First-principles data

We ran LDA on TiW<sub>2</sub>Al<sub>6</sub> [C222] (at 6 GPa) and found that its calculated E<sub>g</sub> is 0.00 eV.